Task: estimate the BEEF-vdW result for cubic Ag3TlHfS4 (silver thallium hafnium sulfide) (space group P-43m, cubic).
Answer: directionally averaged hole effective mass (harmonic mean) 0.898 mₑ, Voigt–Reuss–Hill shear modulus 5.05 GPa, VRH Young's modulus 14.29 GPa, C11 46.03 GPa and C12 19.22 GPa